Calculated properties

TiIn31P32 (P-43m); r²SCAN (remark: the magnetic order is undecided); maximum local magnetic moment: 0.73 Bohr magnetons; magnetization: 0.01 T; energy of the lowest non-ferromagnetic order relative to the ferromagnetic state: 0.0 meV per magnetic atom
LaZrPd<sub>6</sub> (P4/mmm, No. 123); r²SCAN; ρ: 10.46 g/cc; energy relative to competing phases: 5 meV atom⁻¹; cohesive energy per atom: 5.10 eV atom⁻¹; density of states at the Fermi level: 0.20 per eV per atom